Calculated properties

1. ordered InAs0.25P0.75 in P-43m, Si_P, Δμ at the growth limit of lowest defect ΔH_f: r2SCAN+rVV10 with HSE06 band edges formation energy with Fermi level at valence band top (charge +1) 1.78 eV, formation energy with Fermi level at valence band top (charge 0) 1.44 eV, formation energy with Fermi level at valence band top (charge -1) 1.55 eV